First-principles data

formula & symmetry & method & result \\
\hline
CdScInSe$_4$ & P222 & MACE-MPA-0 (machine-learned potential) & polycrystalline shear modulus in the Voigt-Reuss-Hill approximation 10.96 GPa; VRH Young's modulus 28.41 GPa; maximum zone-centre phonon frequency ω$_{max}$ of the modelled cell 234.8 cm^-1; CdIn$_2$Se$_4$–CdSc$_2$Se$_4$ mixing energy (P-42m endmembers as reference) 17.73 meV per atom; Poisson's ratio from the Hill-averaged bulk and shear moduli 0.296; polycrystalline longitudinal sound velocity 2.888 km s⁻¹ \\
In2Ga2P3As & Amm2 & r2SCAN & polycrystalline shear modulus in the Voigt-Reuss-Hill approximation 41.31 GPa; VRH Young's modulus 104.7 GPa; Poisson's ratio from the Hill-averaged bulk and shear moduli 0.267; Vickers hardness H$_V$ from an empirical formula 6.238 GPa; polycrystalline longitudinal sound velocity 5.245 km s⁻¹; S-wave velocity of the polycrystalline material 2.958 km s⁻¹ \\